Task: estimate the r2SCAN+rVV10 result for Ba2BiScS5 in Cmc21.
Answer: Sc NQCC (absolute value) 13.2 MHz and highest-frequency Sc NQR line 2.53 MHz

Q: What does r2SCAN+rVV10 give for the Cs-Rb-Al-Bi compound CsRb2AlBi2 in Ibam?
A: The DOS effective mass m_d* of the conduction band is 0.12 m₀, the N_c at 300 K is 1e+18 cm⁻³, the ΔE to next CB is 1.17 eV, the effective mass of holes is 0.83 m₀, the density-of-states mass m_d* for holes is 1.3 m₀ and the N_v at 300 K is 3.7e+19 cm⁻³.

Task: estimate the r²SCAN result for the lanthanum iron germanide LaFeGe3 in Cmmm.
Answer: main component V_zz of the EFG tensor at La -1.61 ×10²¹ V/m², η of the EFG at La 0.01, La NQCC (absolute value) 8.03 MHz, highest-frequency La NQR line 1.72 MHz, main component V_zz of the EFG tensor at Fe -1.34 ×10²¹ V/m² and η of the EFG at Fe 0.61

Q: What does r²SCAN give for the neodymium yttrium sulfide NdY3S6 in P21/m?
A: The elastic constant C44 is 37.5 GPa, the elastic constant C55 is 36.1 GPa, the elastic constant C66 is 24.6 GPa, the elastic constant C15 is 0.0 GPa, the elastic constant C25 is -1.2 GPa and the elastic constant C35 is -9.0 GPa.

Q: What does HSE give for C13H18N4O3 in C2/c?
A: The calculated smallest direct gap is 4.43 eV and the calculated SOC-corrected band gap is 4.42 eV.

Q: What does r²SCAN give for Co in P4132?
A: The incompressibility is 219 GPa.
In experiments on Co (hcp, P63/mmc), the bulk modulus is 196 GPa (extrapolated to 0 K).

Task: estimate the r²SCAN result for TiNb2AlB8 in P6/mmm.
Answer: Nb NQCC (absolute value) 28.2 MHz, highest-frequency Nb NQR line 4.70 MHz, main component V_zz of the EFG tensor at Al 0.85 ×10²¹ V/m², η of the EFG at Al 0.00, Al NQCC (absolute value) 3.01 MHz and highest-frequency Al NQR line 0.902 MHz

Q: What does r2SCAN+SOC give for the potassium lithium cadmium sulfide KLiCdS2 in P3m1?
A: The valence-band spin splitting is 0.00 meV and the spin splitting of the conduction band is 0.00 meV.

Q: What does r2SCAN+rVV10 give for the silver chromium telluride AgCrTe4 in P2/m?
A: The magnitude of the Cr spin magnetic moment with spin-orbit coupling is 3.10 μB.

Q: What does r²SCAN give for LaRh2GeN in Cmcm?
A: The number of electrons in occupied 5d states per La atom is 1.8, the occupied La 5d band center relative to the Fermi level is -2.91 eV, the number of electrons in occupied 4f states per La atom is 0.2, the occupied La 4f band center relative to the Fermi level is -2.04 eV, the number of electrons in occupied 4d states per Rh atom is 8.1 and the occupied Rh 4d band center relative to the Fermi level is -2.82 eV.

Task: estimate the r2SCAN+U+rVV10 result for the indium chromium chloride In2CrCl4 in I4/mmm.
Answer: Cr NQCC (absolute value) 13.7 MHz and highest-frequency Cr NQR line 6.85 MHz

Task: estimate the r²SCAN result for the Hf-Ti-In compound Hf2TiIn3 in Cmmm.
Answer: log-log slope of magnetic moment versus volume 2.83 and bulk modulus (K) 102 GPa